First-principles data

Experiment gives Na3Sb (α, P63/mmc) at ambient pressure a band gap of 1.1 eV. We ran HSE06@PBE on hexagonal Na3Sb (space group P63/mmc) (at 6 GPa) and found that its calculated band gap is 1.66 eV. When the titanium tungsten tantalum carbide TiWTaC3 (space group P3m1, no. 156) ((0001) in-plane biaxial strain of -1%) is calculated with DFT-LDA, the calculated band gap is 0.00 eV. When intermetallic TiNbAl2 (space group Pmmm, no. 47) (lattice fixed to that of TiWAl2) is calculated with DFT (PBEsol), the calculated band gap is 0.00 eV. We ran HSE06@PBE on LaYO3 (space group P3m1) and found that its calculated band gap is 5.86 eV. We ran GW (G0W0@PBE) on intermetallic NbCoPb (space group F-43m, no. 216) ((110) in-plane biaxial strain of +4.5%) and found that its calculated band gap is 0.65 eV. When K2BaMgP2O8 (space group P-3m1, no. 164) ((0001) in-plane biaxial strain of -1%) is calculated with TPSS, the calculated band gap is 5.85 eV. We ran DFT-LDA on intermetallic Co9PtNi2 (space group P4/mmm, no. 123) ((001) in-plane biaxial strain of +1.5%) and found that its calculated band gap is 0.00 eV. When Hf2S3O (space group P21) (+2.4% biaxial strain in the (001) plane) is calculated with DFT (PBE), the calculated band gap is 1.25 eV. When ordered Mg0.25Cd0.5Zn0.25S (space group P3m1, no. 156) ((0001) in-plane biaxial strain of +1.5%) is calculated with DFT (PBEsol), the calculated band gap is 1.53 eV. We ran vdW-DF on intermetallic SrZrPd2Bi2 (space group R3m, no. 160) (lattice fixed to that of SrZrPd2Sb2) (remark: doubtful: so small a gap may close between the k-points) and found that its calculated band gap is 0.07 eV. When a sheet of CdMnCl4 (-2% uniaxial strain in its plane, at right angles to a shortest lattice vector) is calculated with DFT (PBE), the calculated band gap is 1.98 eV. We ran r²SCAN0 on the lead lanthanum titanium oxide PbLa2TiO6 (space group R-3, no. 148) and found that its calculated band gap is 4.25 eV.